DFT results

- clean molybdenum (110) surface, reaction Ru(EtCp)2 → Ru(EtCp)* + EtCp* (Ru(EtCp)2 = bis(ethylcyclopentadienyl)ruthenium) at a full inhibitor layer of acetylacetone (enol) (bound by Hacac → C5H7O2* + ½ H2; 3.3 per nm²), 1.54 nm² cell: r2SCAN+rVV10 (remark: not checked against measurements; a surface atom is drawn up, over an unknown barrier; from a constrained structure, not a true saddle) transition-state energy relative to the separated reactants 6.13 eV, barrier height measured from the adsorbed state 6.80 eV, ΔE$_{TS}$ = E$_{TS}$(with inhibitor) − E$_{TS}$(without inhibitor), best site on each surface 8.61 eV